| crystal | symmetry | case | theory | remark | result |
|---|---|---|---|---|---|
| HfZrC2 | R-3m | (10-10) surface, 5.7 Å film | PBEsol | - | avg. NN distance rNN 2.133 Å; separation of the film's two opposite outermost atomic planes 4.368 Å; minimum distance between any two atoms 2.117 Å |
| Al₂GaNP₂ | P3m1 | substitutional germanium impurity at the gallium site, 1/4 substitution | PBEsol | doubtful | total spin moment ms of the cell 0.109 μ_B; maximum site-projected spin moment 0.019 μ_B |
| LuYGa₂O₆ | Imm2 | substitutional chlorine impurity at the oxygen site (next to 2 Ga and 1 Lu), with 8.33% chlorine | r²SCAN | - | a-axis length 5.453 Å; unit-cell parameter b 8.214 Å; c 5.433 Å; mean distance between the dopant and its 3 nearest neighbours 2.496 Å; change in average atomic volume 11.44 % |
| SnPbS₂ | P4/mmm | - | LDA | - | ΘD (elastic) 258.2 K |